Simulation summary

1. Al2AgCu5 (No. 123): GGA-PBEsol calculated E_gap 0.00 eV
2. ScPb2TaO6 (Amm2): HSE calculated E_gap 3.91 eV
3. RbLi2VO4 (No. 121): GGA-PBEsol calculated E_gap 3.57 eV
4. WPtAgAl (No. 216): BLYP calculated E_gap 0.00 eV
5. Ga2Al2BAs5 (No. 160): MS0 calculated E_gap 0.65 eV
6. RbBe2F5 (No. 5), applied [010]–[100] shear of +4.5%: r²SCAN calculated E_gap 8.22 eV
7. NiSn4 (No. 139), (001) biaxial strain, ε = +2.4%: r²SCAN calculated E_gap 0.00 eV
8. vanadium disulfide (VS2) (No. 166), (0001) biaxial strain, ε = -0.8%: LDA calculated E_gap 0.00 eV
9. Ba3Ti2S7 (I4/mmm), at 0.5 GPa: r²SCAN (remark: doubtful: the gap is so narrow that the bands may be crossed or inverted) calculated E_gap 0.10 eV
10. LuBr2Cl (No. 1), keeping the InBr2Cl lattice: optB88-vdW+U calculated E_gap 3.88 eV
11. K4GaBr5 (No. 79), (001) biaxial strain, ε = +1%: HSE calculated E_gap 4.37 eV
12. In3GaP3As (Amm2): GGA-PBEsol calculated E_gap 0.39 eV